Calculated properties

Formula, Symmetry, Case, Functional, Remark, Result
inverse Heusler Mn2CoGe, -, -, DFT-LDA, doubtful, density of states within about 0.2 eV of the Fermi level 0.870 states/eV per atom; mean Fermi velocity 1.223 10⁵ m/s; spin polarisation near the Fermi level 90.04 %; largest spin moment on one atom 2.602 μB
HgZnPt2F12, "P-1, No. 2", -, DFT (PBE), -, density 6.439 g/cm³; mean distance to the nearest neighbour 1.989 Å; lattice constant a 5.153 Å; lattice constant b 5.572 Å; lattice constant c 9.332 Å; mean distance from the Hg site to its 6 nearest neighbours 2.339 Å
alpha-Ag3VO4, -, -, PBE0, -, calculated band gap 2.76 eV
rock salt TiN, "Fm-3m, No. 225", "uniaxially strained by -3.6% along [111], zero transverse strain", MEAM (force field), without LO-TO splitting, top optical phonon 501 cm⁻¹